Calculated properties

Task: estimate the DFT-HSE06 result for Cu substituting for Ni (site 3 of 4) in Fe6PtPdNi4 (space group P4mm) (25% Cu).
Answer: density of states N(E) averaged over approximately E_F ± 0.4 eV 0.430 states/eV per atom, spin polarization P close to the Fermi level -51.51 %, M_tot per cell 21.5 μB and maximum spin magnetic moment on a single atom 3.318 μB

Task: estimate the DFT-PBEsol result for Au at the Ni position (AuNi) (next to 4 Mo and 8 Pt) in monoclinic MoPt4Ni3 (space group C2/m, monoclinic) (1 in every 12 substituted) (remark: doubtful: it relaxed to a cell whose proportions differ from the given one's by over 8%).
Answer: density of states N(E) averaged over approximately E_F ± 0.4 eV 1.370 states/eV per atom, spin polarization P close to the Fermi level -9.99 %, M_tot per cell 2.718 μB and maximum spin magnetic moment on a single atom 0.291 μB